* monoclinic hafnium oxide, $\mathrm{P_{O}}$ center, charge +2, spin 1/2, on the O site with 3 Hf at a mean 2.08 Å, about C1 symmetry, nucleus: O with 4 Hf at 2.04 to 2.27 Å, 2.55 Å from the atom with the most spin: HSE06 (remark: this charge is never the stable one) atomic p spin population ρ$_p$ (PAW sphere) 0.016 electrons
* α-quartz SiO2 [P3221], Sn on Si's site, charge -1, spin 1/2, about C1 symmetry, nucleus: O with 1 Si at 1.59 Å and 1 Sn at 2.03 Å, 2.03 Å from the atom with the most spin: HSE06 (remark: a lower, rearranged state exists) atomic p spin population ρ$_p$ (PAW sphere) 0.140 electrons